a Ga dangling bond (backed by three N) with added H near the interface of SiO2 on the polar faces of GaN, 0.7 Å into the GaN from interface 1, the Ga face, (0001), of GaN against SiO2
functional: HISS
remark: one site in one model; a lower structure may be missing; the passivant doesn't stay bonded at the defect; the defect moves or rebonds away from this site; its depth differs with its charge; not checked against measurements
binding energy (positive if bound) relative to a free H atom (Fermi level at the VBM of GaN): 3.93 eV

O vacancy with added H near the amorphous SiO$_{2}$/amorphous InGaZnO$_{4}$ interface, depth in a-InGaZnO$_{4}$ = 0.8 Å, relative to interface 1
functional: HSE06
remark: one site in one model; the passivant doesn't stay bonded at the defect; not checked against measurements
binding energy (positive if bound) relative to a free H atom (charge +1 before and after): 4.13 eV